crystal; symmetry; system; method; remark; result
K₂CdSi; Cmcm, orthorhombic; -; DFT-r2SCAN; -; "VRH shear modulus G 10.23 GPa; E_VRH 25.89 GPa; Poisson's ratio (Hill) 0.265; polycrystalline longitudinal elastic wave velocity vl 3.417 km/s; isotropic aggregate VS 1.933 km/s"
In2Al4N5As; P3m1; -; PET-OMat-S (machine-learned potential); -; "VRH shear modulus G 47.53 GPa; E_VRH 127.0 GPa; C11 198.8 GPa; C12 89.32 GPa; C13 84.79 GPa; C33 245.8 GPa"
La2Ga2In2O; I4/mmm; -; SevenNet-l3i5 (machine-learned potential); -; "VRH shear modulus G 18.21 GPa; E_VRH 48.20 GPa; C11 61.27 GPa; C12 37.51 GPa; C13 27.00 GPa; C33 110.6 GPa"
Y₂Pd₂In; P4/mbm, tetragonal; on the lattice of Np2Pd2In; CHGNet 0.3.0 (machine-learned potential); doubtful: it relaxed to a cell whose proportions differ from the given one's by over 8%; "VRH shear modulus G 9.43 GPa; E_VRH 27.15 GPa; C11 87.30 GPa; C12 71.84 GPa; C13 69.50 GPa; C33 83.53 GPa"
Fe2Pt7; P-31m; -; EAM (force field); -; "VRH shear modulus G 71.58 GPa; E_VRH 197.2 GPa; C11 386.7 GPa; C12 227.1 GPa; C13 199.3 GPa; C33 385.1 GPa"
Zn₆Te₅Se; C2/m, monoclinic; -; SevenNet-0 (machine-learned potential); -; "VRH shear modulus G 17.72 GPa; E_VRH 47.92 GPa; Poisson's ratio (Hill) 0.352; polycrystalline longitudinal elastic wave velocity vl 3.431 km/s; isotropic aggregate VS 1.638 km/s; θD^el 192.2 K"
NbW4Mo5; P4/mmm; -; DFT-PBEsol; -; "VRH shear modulus G 139.4 GPa; E_VRH 360.3 GPa; C11 518.0 GPa; C12 167.6 GPa; C13 179.1 GPa; C33 513.8 GPa"
AgNaTa2O6; Amm2; -; DFT-PBEsol; -; "VRH shear modulus G 97.49 GPa; E_VRH 253.8 GPa; Poisson's ratio (Hill) 0.302; polycrystalline longitudinal elastic wave velocity vl 6.581 km/s; isotropic aggregate VS 3.507 km/s"